Calculated properties

According to DFT-r2SCAN, monoclinic TaCdZnN3 (Cm) (SL with (m, n) = (2, 2)) has a Zn–neighbour distance averaged over the 4 closest atoms of 2.097 Å and a Cd–neighbour distance averaged over the 4 closest atoms of 2.242 Å.
According to r2SCAN+rVV10, CsRhS2 (R-3m) has a CBM effective mass of 0.42 m0.
At the DFT-r2SCAN level, trigonal BiCu2Ba2As (P-3m1) (SL with (m, n) = (2, 2)) shows an atomic volume of 28.1 Å³ per atom.
At the DFT-PBEsol level, tetragonal Zr2Hf2C (P4/mmm) (SL with (m, n) = (3, 3)) shows an E_f of -0.28 eV atom⁻¹.